{"compound": "Ga₈Se₅S₃", "space_group": "#156", "system": "-1% biaxial strain in the (0001) plane", "method": "PET-MAD-S 1.6+D3(BJ) (machine-learned potential)", "average volume per atom [Å³/atom]": 22.9}
{"compound": "Sb₂AsTe", "space_group": "#166", "method": "PET-MAD-S 1.6 (machine-learned potential)", "average volume per atom [Å³/atom]": 27.8}
{"compound": "Zn₄S₃Se", "space_group": "#115", "method": "Stillinger-Weber (force field)", "GH [GPa]": 27.29, "Young's modulus (Voigt–Reuss–Hill average) [GPa]": 73.66, "C11 [GPa]": 118.2, "C12 [GPa]": 57.59, "C13 [GPa]": 67.05, "C33 [GPa]": 114.5}
{"compound": "KLiHgAs", "space_group": "R3m", "method": "r²SCAN", "enthalpy of formation [eV/atom]": -0.40}